Calculated properties

Within HSE06 hybrid DFT, AgSn2Sb (R-3m) is found to have a N(E) within ~0.2 eV of E_F of 0.355 states/eV per atom and an average Fermi velocity of 11.11 10⁵ m/s.
Within r2SCAN+D3(BJ)-ATM+SOC, Ag_Ti in Ti2MoSb (P4/mmm) (1/16 substitution) is found to have an energy of substitution of 2.12 eV.